Computed values

| Formula | Space group | System | Method | Result |
|---|---|---|---|---|
| Cs₂H₂SSe | P1, no. 1 | neutral H vacancy defect (Vac_H) (next to 1 S), 36-atom cell | r2SCAN | total spin magnetic moment of the cell 1 μ_B |
| NaAcFeH6 | P3m1 | neutral H vacancy (site 1 of 2), 27-atom cell | HLE17 | total spin magnetic moment of the cell 3.002 μ_B; maximum atom-resolved spin moment 2.393 μ_B |
| TiVO3 | R3c | neutral O vacancy, 40-atom cell | r2SCAN | total spin magnetic moment of the cell 0.000 μ_B; maximum atom-resolved spin moment 2.278 μ_B |
| M-yttrium tantalate | C2/c, no. 15 | Sn-on-Y substitution (Sn_Y), 1 in 4 | mBJ | total spin magnetic moment of the cell 1 μ_B; maximum atom-resolved spin moment 0.499 μ_B |